With optB88-vdW, we obtain for hexagonal LaRhGe (P6_3/mmc, no. 194) (remark: doubtful: it includes the strain energy of another functional's geometry) an E_f of -0.82 eV atom⁻¹.
With TM, we obtain for monoclinic Sc4SbBi3 (P2/c, no. 13) (remark: doubtful: it includes the strain energy of another functional's geometry) an E_f of -0.77 eV atom⁻¹.
Calculations on orthorhombic HfTi3Ta4Si4 (Amm2, no. 38) with r²SCAN yield an E_f of -0.59 eV atom⁻¹.
With GGA-PBEsol, we obtain for monoclinic HfZr3Ta2W2Si4 (Pm, no. 6) an E_f of -0.76 eV atom⁻¹.